| Crystal | System | Functional | Remark | Result |
|---|---|---|---|---|
| amorphous ternary oxide containing indium and gallium in a mole ratio of 1 to 1 | O atom (bonded to 1 In and 2 Ga; 2.87 Å from the defect) at an O vacancy holding one H (charge -1; as H on metal; the missing O was bonded to 3 In and 1 Ga; nearest metals In at 2.0 Å, Ga at 2.1 Å, In at 2.2 Å, In at 2.4 Å and Ga at 3.2 Å) | DFT-r2SCAN | such values missed their lab check; a learned potential made the glass; it may ionize in a larger cell; metals trap two of the electrons, and in HSE06 such forms are almost never as stable as charge +1 | electric quadrupole coupling constant C_Q of the O-17 nucleus 4.00 MHz; asymmetry parameter of the nuclear quadrupole interaction 0.53 |
| amorphous InGaZnO$_4$ with 6.9 OH per 100 Å² of surface | reaction [C6H6N]* + HfCl4 → Cl* + [C6H6N]HfCl3 at a full inhibitor layer of aniline (bound by aniline + OH* → C6H6N* + H2O; 4.3 per nm²), less one molecule per cell,, 1.16 nm² cell, gas at 10 Pa | transition-state theory on HSE06-D3(BJ)//r2SCAN+rVV10 | not checked against measurements; one patch of a glass that a learned potential made; the separated products may be too high; the slab has a lower form; with estimated vibrations | E$_a$,des of the gaseous product at 250 °C (Arrhenius) 1.18 eV; common logarithm of k$_{des}$ in s⁻¹ for the volatile product at 250 °C 9.1 |
| a-SiO$_2$ functionalized with OH at 4.1 groups/nm² | N atom (in a molecule with no bond to the surface; bonded to N and C; accepting an H bond from O) of intact adsorbed benzotriazole, coverage 0.69 per nm² | PBEsol ΔSCF on r2SCAN+rVV10 geometries | its lab check passed, but had no case like this; one small patch, and a learned potential made the glass; the surface is metastable, as it has a lower form | N 1s BE (vs. E$_{vac}$ of the adsorbate-free surface, one-point calibration to experiment) 405.53 eV |
| monoclinic ZrO$_2$ (P21/c) alloyed with Lu and Ta at 6.25% and 6.25% of the metal sites, respectively | stress-free, one quasi-random Zr28Lu2Ta2O64 cell | r2SCAN+rVV10 | - | orientationally averaged static dielectric constant, clamped cell 20.0; lowest principal low-frequency permittivity at constant strain, electronic plus ionic 16.2; middle principal static relative permittivity at fixed strain 21.1; maximum principal value of the clamped static dielectric tensor (constant strain) 22.7 |